{"formula": "antiperovskite Sr3BiN", "xc": "r2SCAN+rVV10", "F_vib(50 K) [meV/atom]": 26, "F_vib(100 K) [meV/atom]": 20, "F_vib(200 K) [meV/atom]": -6, "F_vib(298 K) [meV/atom]": -42, "F_vib(600 K) [meV/atom]": -197, "F_vib(1000 K) [meV/atom]": -461}
{"formula": "alpha-BeCl2", "sg": "Ibam", "xc": "r2SCAN+rVV10", "F_vib(50 K) [meV/atom]": 54, "F_vib(100 K) [meV/atom]": 51, "F_vib(200 K) [meV/atom]": 36, "F_vib(298 K) [meV/atom]": 12, "F_vib(600 K) [meV/atom]": -97, "F_vib(1000 K) [meV/atom]": -299}
{"formula": "Sr4SbNTe", "sg": "Cmcm, orthorhombic", "xc": "r2SCAN+rVV10", "F_vib(50 K) [meV/atom]": 24, "F_vib(100 K) [meV/atom]": 18, "F_vib(200 K) [meV/atom]": -8, "F_vib(298 K) [meV/atom]": -44, "F_vib(600 K) [meV/atom]": -201, "F_vib(1000 K) [meV/atom]": -468}
{"formula": "SrB5O7F3", "sg": "Cmc21, orthorhombic", "xc": "r2SCAN", "F_vib(50 K) [meV/atom]": 115, "F_vib(100 K) [meV/atom]": 113, "F_vib(200 K) [meV/atom]": 107, "F_vib(298 K) [meV/atom]": 96, "F_vib(600 K) [meV/atom]": 34, "F_vib(1000 K) [meV/atom]": -96}
{"formula": "CuInSnS4", "sg": "Imma", "xc": "r2SCAN", "F_vib(50 K) [meV/atom]": 36, "F_vib(100 K) [meV/atom]": 33, "F_vib(200 K) [meV/atom]": 16, "F_vib(298 K) [meV/atom]": -12, "F_vib(600 K) [meV/atom]": -137, "F_vib(1000 K) [meV/atom]": -363}
{"formula": "CHKN2", "sg": "P212121, orthorhombic", "xc": "r2SCAN+rVV10", "F_vib(50 K) [meV/atom]": 134, "F_vib(100 K) [meV/atom]": 131, "F_vib(200 K) [meV/atom]": 119, "F_vib(298 K) [meV/atom]": 100, "F_vib(600 K) [meV/atom]": 13, "F_vib(1000 K) [meV/atom]": -148}
{"formula": "Cu3Mo2O9", "sg": "Pnma", "xc": "r2SCAN", "F_vib(50 K) [meV/atom]": 67, "F_vib(100 K) [meV/atom]": 65, "F_vib(200 K) [meV/atom]": 53, "F_vib(298 K) [meV/atom]": 33, "F_vib(600 K) [meV/atom]": -62, "F_vib(1000 K) [meV/atom]": -244}
{"formula": "VSe", "sg": "P63/mmc", "xc": "r2SCAN", "F_vib(50 K) [meV/atom]": 33, "F_vib(100 K) [meV/atom]": 30, "F_vib(200 K) [meV/atom]": 13, "F_vib(298 K) [meV/atom]": -14, "F_vib(600 K) [meV/atom]": -141, "F_vib(1000 K) [meV/atom]": -368}
{"formula": "CaV2(PO4)3", "sg": "C2", "xc": "r2SCAN+U", "F_vib(50 K) [meV/atom]": 90, "F_vib(100 K) [meV/atom]": 89, "F_vib(200 K) [meV/atom]": 82, "F_vib(298 K) [meV/atom]": 68, "F_vib(600 K) [meV/atom]": -5, "F_vib(1000 K) [meV/atom]": -153}
{"formula": "Ba3Fe2RhO9", "sg": "P63mc, hexagonal", "xc": "r2SCAN+U", "F_vib(50 K) [meV/atom]": 54, "F_vib(100 K) [meV/atom]": 52, "F_vib(200 K) [meV/atom]": 40, "F_vib(298 K) [meV/atom]": 20, "F_vib(600 K) [meV/atom]": -81, "F_vib(1000 K) [meV/atom]": -272}
{"formula": "claudetite I (As2O3)", "xc": "r2SCAN+rVV10", "F_vib(50 K) [meV/atom]": 66, "F_vib(100 K) [meV/atom]": 63, "F_vib(200 K) [meV/atom]": 51, "F_vib(298 K) [meV/atom]": 31, "F_vib(600 K) [meV/atom]": -65, "F_vib(1000 K) [meV/atom]": -247}
{"formula": "CaB4O7", "sg": "Pmn21", "xc": "r2SCAN", "F_vib(50 K) [meV/atom]": 122, "F_vib(100 K) [meV/atom]": 121, "F_vib(200 K) [meV/atom]": 118, "F_vib(298 K) [meV/atom]": 110, "F_vib(600 K) [meV/atom]": 62, "F_vib(1000 K) [meV/atom]": -50}